{"compound": "SiSn", "space_group": "I-4m2", "method": "revTPSS", "electronic density of states near the Fermi level (within about 0.2 eV) [states/eV per atom]": 0.396, "mean Fermi velocity ⟨vF⟩ [10⁵ m/s]": 12.65}
{"compound": "MnS", "space_group": "P6_3/mmc", "system": "-3.6% [0001] uniaxial strain", "method": "WC", "remark": "doubtful", "electronic density of states near the Fermi level (within about 0.2 eV) [states/eV per atom]": 0.128}
{"compound": "WTaS4", "space_group": "P-6m2", "method": "LDA+SOC", "electronic density of states near the Fermi level (within about 0.2 eV) [states/eV per atom]": 0.373}
{"compound": "ReMoSe4", "space_group": "P-6m2", "method": "DFT (LDA)", "electronic density of states near the Fermi level (within about 0.2 eV) [states/eV per atom]": 0.568, "max. atomic spin moment ms [Bohr magnetons]": 0.002}
{"compound": "BiBe2Cl", "space_group": "P3m1", "method": "RPBE+D3", "electronic density of states near the Fermi level (within about 0.2 eV) [states/eV per atom]": 0.182}
{"compound": "NbTiO4", "space_group": "Cmmm", "system": "-3% (100) biaxial strain, out-of-plane dimension fixed", "method": "DFT-PBEsol", "electronic density of states near the Fermi level (within about 0.2 eV) [states/eV per atom]": 0.487, "E_strained − E_unstrained [meV/atom]": 42.34, "average in-plane normal stress (+ tensile, − compressive) [GPa]": -22.16}
{"compound": "NiPt2Co", "space_group": "Pmm2", "method": "DFT (r2SCAN)", "electronic density of states near the Fermi level (within about 0.2 eV) [states/eV per atom]": 0.912, "mean Fermi velocity ⟨vF⟩ [10⁵ m/s]": 3.426, "spin polarization near the Fermi level [%]": -67.99, "max. atomic spin moment ms [Bohr magnetons]": 2.154}
{"compound": "SnBaAg2S4", "space_group": "C2/m", "system": "lattice parameters set to Ag2PbSnS4 values", "method": "DFT (r2SCAN)", "remark": "doubtful: the average over energy may be far from the value at the Fermi level itself, and can even change the other way", "electronic density of states near the Fermi level (within about 0.2 eV) [states/eV per atom]": 0.202}
{"compound": "NiMoSi", "space_group": "F-43m", "method": "revPBE", "electronic density of states near the Fermi level (within about 0.2 eV) [states/eV per atom]": 0.795, "mean Fermi velocity ⟨vF⟩ [10⁵ m/s]": 1.882, "spin polarization near the Fermi level [%]": 28.31, "max. atomic spin moment ms [Bohr magnetons]": 1.160}
{"compound": "Fe4N", "space_group": "P-43m", "method": "rSCAN", "electronic density of states near the Fermi level (within about 0.2 eV) [states/eV per atom]": 1.149}
{"compound": "AlScTe2H2", "space_group": "Pmm2", "system": "pressure: 4 GPa", "method": "vdW-DF-cx", "electronic density of states near the Fermi level (within about 0.2 eV) [states/eV per atom]": 0.194}
{"compound": "InCuAgIr", "space_group": "Pmmm", "system": "under biaxial strain of -1.5% in the (001) plane", "method": "vdW-DF-C09", "electronic density of states near the Fermi level (within about 0.2 eV) [states/eV per atom]": 0.263, "mean Fermi velocity ⟨vF⟩ [10⁵ m/s]": 7.002, "E_strained − E_unstrained [meV/atom]": 5.678, "average in-plane normal stress (+ tensile, − compressive) [GPa]": -4.209}
{"compound": "Sn2Ag3Au3", "space_group": "Pmm2", "system": "-0.8% [010] uniaxial strain", "method": "DFT (LDA)", "remark": "doubtful", "electronic density of states near the Fermi level (within about 0.2 eV) [states/eV per atom]": 0.306}
{"compound": "NbTi5", "space_group": "Pmmm", "system": "under biaxial strain of +2.4% in the (010) plane", "method": "DFT (LDA)", "electronic density of states near the Fermi level (within about 0.2 eV) [states/eV per atom]": 1.940}
{"compound": "Al2RuWTi", "space_group": "I4mm", "system": "-1% [100] uniaxial strain", "method": "DFT (r2SCAN)", "electronic density of states near the Fermi level (within about 0.2 eV) [states/eV per atom]": 0.666, "uniaxial normal stress (compression negative) [GPa]": -0.875}
{"compound": "Mo2CuCo", "space_group": "P4/mmm", "method": "DFT (LDA)", "electronic density of states near the Fermi level (within about 0.2 eV) [states/eV per atom]": 1.000, "mean Fermi velocity ⟨vF⟩ [10⁵ m/s]": 3.505}
{"compound": "CsCl-type CuZr", "system": "under biaxial strain of -0.75% in the (001) plane", "method": "TPSS", "electronic density of states near the Fermi level (within about 0.2 eV) [states/eV per atom]": 1.364, "mean Fermi velocity ⟨vF⟩ [10⁵ m/s]": 2.995}
{"compound": "HfV2O6", "space_group": "C222", "system": "-1% biaxial strain in the (100) plane", "method": "DFT-PBE", "electronic density of states near the Fermi level (within about 0.2 eV) [states/eV per atom]": 0.241, "spin polarization near the Fermi level [%]": 97.81, "max. atomic spin moment ms [Bohr magnetons]": 0.939, "E_strained − E_unstrained [meV/atom]": 1.173, "average in-plane normal stress (+ tensile, − compressive) [GPa]": -0.827}
{"compound": "Rh2Th", "space_group": "P6_3/mmc", "system": "pressure: 3 GPa", "method": "DFT (r2SCAN)", "electronic density of states near the Fermi level (within about 0.2 eV) [states/eV per atom]": 0.246}
{"compound": "hexagonal VSi2", "system": "under biaxial strain of -3% in the (10-10) plane", "method": "DFT (LDA)", "electronic density of states near the Fermi level (within about 0.2 eV) [states/eV per atom]": 0.529, "E_strained − E_unstrained [meV/atom]": 36.91, "average in-plane normal stress (+ tensile, − compressive) [GPa]": -17.07}
{"compound": "Al2Co4NbTi", "space_group": "P-4m2", "system": "under biaxial strain of +0.5% in the (001) plane", "method": "DFT-PBEsol", "remark": "doubtful: the average over energy may be far from the value at the Fermi level itself, and can even change the other way", "electronic density of states near the Fermi level (within about 0.2 eV) [states/eV per atom]": 0.899}
{"compound": "VInS2Se2", "space_group": "Cm", "system": "+2.25% [001] uniaxial strain", "method": "DFT (LDA)", "electronic density of states near the Fermi level (within about 0.2 eV) [states/eV per atom]": 0.326, "spin polarization near the Fermi level [%]": 50.04, "max. atomic spin moment ms [Bohr magnetons]": 2.005}
{"compound": "hcp Nb", "space_group": "P6_3/mmc", "method": "DFT-PBE", "electronic density of states near the Fermi level (within about 0.2 eV) [states/eV per atom]": 1.408, "mean Fermi velocity ⟨vF⟩ [10⁵ m/s]": 4.706}
{"compound": "TiSeTe", "system": "isolated sheet", "method": "DFT (LDA)", "electronic density of states near the Fermi level (within about 0.2 eV) [states/eV per atom]": 0.454}